* P substituting for Ru at the Σ5 (310)[001] symmetric tilt grain boundary in CsCl-type RuAl, substituting for Ru 0.5 Å from the boundary plane, one solute atom per 0.84 nm²: r2SCAN (remark: not checked against measurements) solute binding energy relative to a substitutional site in bulk RuAl, negative if bound -0.56 eV
* Co substituting for Ru at the metastable form of the coincidence interface of RuAl(110) with O-terminated α-quartz SiO2(0001), 1 solute per 1.26 nm², 10:6 surface unit cell match, twist angle 0°, SiO₂ strain 1.1% and -1%: PBEsol (remark: not checked against measurements; an idealized interface, with no sites tried inside the SiO2; the partner has distorted; the clean interface may be only metastable; the interface was relaxed in a higher electronic state; the solute relaxes over 1 Å off that site) min E_seg vs. substitutional solute in bulk RuAl (E_seg < 0: segregation favored) -0.56 eV
* Co-for-Al substitution at the CSL interface of RuAl(110) and TiN(111) (Ti-terminated), solute in place of Al, 1.5 Å away from the interface plane, areal density one solute per 1.64 nm², 13:21 cell matching, rotation angle 11.3°, TiN in-plane strains of 1.7% and -1.2%: r2SCAN (remark: not checked against measurements; an idealized interface, with no sites tried inside the TiN) solute binding energy relative to a substitutional site in bulk RuAl, negative if bound -0.20 eV